K2Na4Be2O5(211) surface [P42/mnm]
functional: r2SCAN
surface energy per unit area: 0.76 J/m2

MgCu6Al6 [Immm]
functional: r2SCAN
rigidity modulus: 60 GPa
Young modulus: 155 GPa

Ba3NiSb2O9 [P63/mmc], (10-10) surface
functional: r2SCAN
remark: may be polar
surface energy per unit area: 1.20 J/m2

Ag2HgSnTeSe3 [Cm]
functional: optB86b-vdW
net magnetization: 0.00 μB/atom